Computed values

According to HSE, Ge on Si's site next to N on Si's site in diamond cubic Si (Fd-3m) (net spin 0 μB at charge +1 and 1 μB at charge 0) (remark: the carrier changes its orbital on the way; such barriers missed their lab check, and real ones can be far lower) has a non-radiative electron-capture barrier by Marcus theory, starting from charge state +1 of 0.16 eV, a classical hole-capture energy barrier from the crossing of the configuration-coordinate curves, initial charge 0 of 0.03 eV and a Marcus barrier for hole capture in charge state 0 of 0.00 eV.
At the DD-r2SCAN level, an oxygen–gallium divacancy (V_O–V_Ga) in IGZO (P2/m, monoclinic) (with an ordered cation distribution, O site with local environment 2 Ga + 2 Zn, mean neighbour distance 1.99 Å, net spin moment 1 μB when the charge is +2 and 2 μB when it is +1, in a metastable geometry when it is +2) (remark: may be a broken-symmetry spin state; one charge is never the lowest (negative U); the carrier's state changes on the way, so the curve is extrapolated; such barriers missed their lab check, and real ones can be far lower) shows a non-radiative electron-capture barrier by Marcus theory, starting from charge state +2 of 0.82 eV.